crystal & system & functional & remark & ¹⁷O quadrupolar coupling constant C_Q [MHz] \\
\hline
InGaZnO$_4$ in the amorphous phase & O atom (bonded to 2 In, 1 Ga and 1 Zn; 2.69 Å from the defect) at an O vacancy holding one H (charge -1; as H on metal; the missing O was bonded to 2 In and 2 Zn; nearest metals In at 2.0 Å, Zn at 2.0 Å, In at 2.5 Å, Zn at 2.8 Å and Ga at 3.6 Å) & HSE06 on r2SCAN geometries & such values missed their lab check; a learned potential made the glass; it may ionize in a larger cell; metals trap two of the electrons, and in HSE06 such forms are almost never as stable as charge +1 & 4.89 \\